Computed values

| Crystal | Case | Method | Remark | ¹⁷O quadrupolar coupling constant C_Q [MHz] | Asymmetry parameter η of the electric field gradient tensor |
|---|---|---|---|---|---|
| amorphous InGaZnO4 | O atom (bonded to 1 In and 2 Ga at 1.84 to 2.21 Å), defect-free, quenched sample 8 | r2SCAN meta-GGA | such values missed their lab check; a learned potential made the glass | 6.25 | 0.12 |